Simulation summary

compound; space group; case; theory; remark; highest-frequency Γ mode without LO–TO splitting [cm-1]
TiTeSe2S2; P-1, #2; at the lattice parameters of HfTeSe2S2; r²SCAN+D3(BJ); without LO-TO splitting; 299
SrRhSn; P4/nmm, #129; -; MACE-MPA-0 (machine-learned potential); without LO-TO splitting; 164
dhcp Pd; P63/mmc; +1.6% uniaxial strain along [11-20], other dimensions held; GGA-PBEsol; without LO-TO splitting; 223
Y2NiAg; Amm2, #38; -; r²SCAN; without LO-TO splitting; 184